First-principles data

When Hf3Sc2N4 [C2/m, #12] is calculated with DFT-r2SCAN, the bulk modulus is 204 GPa.
We ran r2SCAN+rVV10 on HfLiON [I41md, #109] and found that its bulk modulus is 164 GPa.
When BeHgS2 [I-42d, #122] is calculated with r2SCAN+rVV10, the bulk modulus is 79 GPa.
When SnP2S6 [R3, #146] is calculated with r2SCAN+rVV10, the bulk modulus is 25 GPa.